First-principles data

Compound; Symmetry; Method; Remark; Energy of formation [eV/atom]
Al2CuInO5; P3m1, no. 156; r2SCAN+rVV10; -; -2.11
TiGaO3; R3c; PBEsol; -; -2.37
La2SbS; Imma; MACE-MPA-0 (machine-learned potential); -; -1.67
MoCoSi; Pnma, no. 62; r2SCAN; -; -0.41
Y2BiSe; Fd-3m, no. 227; r2SCAN; -; -1.57
Hf2Ag; Cmmm, no. 65; PBEsol; -; 0.08
InSc2Ni; P4/mmm, no. 123; revTPSS; doubtful: it includes the strain energy of another functional's geometry; -0.48
Ca2SnTe3; P-3m1, no. 164; r2SCAN; -; -1.34
HfTiSb; P-62m, no. 189; PET-OMAD-S (machine-learned potential); -; -0.57
CsGeBiI6; P312, no. 149; MS0; doubtful: it includes the strain energy of another functional's geometry; -0.78
V2FePd5; P-4m2, no. 115; MACE-MPA-0 (machine-learned potential); -; -0.20
Ba2Al2P2O; I4/mmm, no. 139; MACE-MPA-0 (machine-learned potential); -; -1.15
In3Se2S; P3m1, no. 156; MS-PBEl; doubtful: it includes the strain energy of another functional's geometry; -0.49
Ce2GeBr2; P-3m1; r2SCAN+D3(BJ); -; -1.65
HfCrN; P4/nmm, no. 129; LDA; -; -1.41
Ru5Ir; Amm2, no. 38; r2SCAN; doubtful: it includes the strain energy of another functional's geometry; -0.03
Cu2HgSnTe4; Ama2, no. 40; BLYP; -; -0.15
Nb2MoGe2; P4/mbm; r2SCAN; -; -0.34
PdPtAu7; P-31m, no. 162; PET-OMat-S (machine-learned potential); -; -0.03
Y2PtZn; P4/mmm, no. 123; PBEsol; -; -0.78
GaB5N3P3; Cm, no. 8; HSE06; doubtful: it includes the strain energy of another functional's geometry; -0.21
MoSeTe; P-1, no. 2; r2SCAN+D3(BJ); doubtful: it includes the strain energy of another functional's geometry; -0.51
MnRePt6Ni; Fmm2, no. 42; r2SCAN; doubtful; -0.24
Sc2RuNi; P4/mmm, no. 123; BEEF-vdW; -; -0.61